As3 Ga4 In1 Sb2 (R3m), (11-20) slab, 4.2 Å film / HSE06 / calculated band gap: 1.90 eV
Sr2Cu (I4/mcm), Ni substituting for Cu, 1 in 8 / HSE06 / density of states within about 0.4 eV of the Fermi level: 0.657 states/eV per atom
SnPt2STe3Se2 (Cm) / r2SCAN+D3(BJ) / energy of formation: -0.35 eV/atom
Al1 As1 Ga6 Sb6 (R3m), neutral Ga vacancy defect (Vac_Ga) (site 6 of 6), 42-atom cell, from the pure elements / HSE06 (remark: doubtful: it includes the strain energy of another functional's geometry) / defect formation energy: 3.10 eV
Al2 Fe3 Si1 (P6_3/mmc), (10-10) slab, 8.3 Å film / PBEsol / surface energy: 2.30 J/m2
Cr1 K1 Li1 O4 (I-4), (100) slab, 11.0 Å film / r2SCAN / calculated band gap: 2.93 eV
Ca2PdAl3 (R-3m), neutral Al vacancy, 24-atom cell / optB88-vdW / density of states within about 0.4 eV of the Fermi level: 0.498 states/eV per atom
Ge1 Te2 Y3 (C2/m), I atom occupying a Te lattice site (I_Te) (site 1 of 3), 1 in 12 / r2SCAN / density of states within about 0.4 eV of the Fermi level: 0.345 states/eV per atom
La1 Pd2 Sn2 (C2/m), (010) slab, 6.8 Å film / HSE06 / density of states within about 0.2 eV of the Fermi level: 0.549 states/eV per atom
Cd7 Mg1 Te8 (R3m), Sb atom occupying a Te lattice site (Sb_Te) (site 2 of 8), 1 in 24 / LDA (remark: doubtful: it includes the strain energy of another functional's geometry) / substitution energy: 1.54 eV
In4Ga3N7 (R3m), neutral N vacancy (site 5 of 7), 42-atom cell, from the pure elements / r2SCAN / defect formation energy: 1.57 eV
perovskite calcium titanium oxide (Pnma), Bi atom occupying a Ti lattice site (Bi_Ti), 1 in 8 / TM (remark: doubtful: it includes the strain energy of another functional's geometry) / substitution energy: 7.96 eV
Mo4 S1 Se7 (R3m) / HSE06+D3 / volume: 19.9 Å³/atom
VNiGe (P21/m), (010) surface, 8.1 Å film / HSE06 / work function: 4.62 eV
La4 Mg3 (Cmmm), neutral Mg vacancy defect (Vac_Mg) (site 1 of 2), 28-atom cell, Mg-rich / r2SCAN+SOC (remark: doubtful: it includes the strain energy of another functional's geometry) / defect formation energy: 0.95 eV
Ga2AlBAs4 (R3m), (11-20) surface, 7.7 Å film / HSE06 / calculated band gap: 1.52 eV
Ni3 Ru1 Si4 (R3) / r2SCAN+SOC / density of states within about 0.4 eV of the Fermi level: 0.285 states/eV per atom
Ga6 S6 Se2 Te1 (C2/m) / rev-vdW-DF2 / volume: 20.5 Å³/atom
Al5 Ga1 (P-3m1), (10-10) slab, 4.9 Å film / r2SCAN / work function: 4.23 eV
B2 Co5 Ti3 (P4/mbm) / r2SCAN / density of states within about 0.4 eV of the Fermi level: 0.597 states/eV per atom
Ni2ZnAl2 (P-3m1), (0001) surface, 4.9 Å film / r2SCAN / mean distance to the nearest neighbour: 2.405 Å / distance between the film's outermost nuclei: 3.188 Å / shortest distance between two atoms: 2.395 Å
HfTiTe4 (Imma), In substituting for Hf, 1 in 4 / vdW-DF3-opt2 / density of states within about 0.4 eV of the Fermi level: 0.458 states/eV per atom
Pb3 Sc5 (P6_3/mcm), Bi atom occupying a Pb lattice site (Bi_Pb), 1 in 12 / r2SCAN / substitution energy: -0.25 eV
Al1 Y4 Zn3 (Pmmm) / HSE06 / density of states within about 0.4 eV of the Fermi level: 0.577 states/eV per atom
S2 Se1 Te1 W2 (P3m1), Po atom occupying a Te lattice site (Po_Te) (site 1 of 2), 1 in 8 / vdW-DF2 (remark: doubtful: it includes the strain energy of another functional's geometry) / substitution energy: 0.71 eV
Ca2 In2 N1 Sr2 (I4_1/amd) / r2SCAN+D3(BJ)-ATM / density of states within about 0.4 eV of the Fermi level: 0.369 states/eV per atom
baryte-type caesium permanganate, (001) slab, 7.9 Å film / HISS+SOC / calculated smallest direct gap: 4.322 eV
Cu3SnO4 (I4mm) / r2SCAN+D3(BJ) / net moment: 0.14 μB/atom
Bi1 Lu1 O3 (R3c), (11-20) slab, 11.8 Å film / r2SCAN+D4 / electron affinity: 3.06 eV
As6 Ga5 In2 Sb1 (Imm2), neutral As vacancy defect (Vac_As) (site 2 of 6), 28-atom cell, from the pure elements / r2SCAN / defect formation energy: 2.85 eV
TiMo (Pm-3m) / revTPSS / density of states within about 0.4 eV of the Fermi level: 1.535 states/eV per atom
Ca2 Ga3 In1 Zn4 (P-4m2), neutral Zn vacancy defect (Vac_Zn) (site 3 of 3), 30-atom cell, from the pure elements / HSE06 (remark: doubtful: it includes the strain energy of another functional's geometry) / defect formation energy: 0.69 eV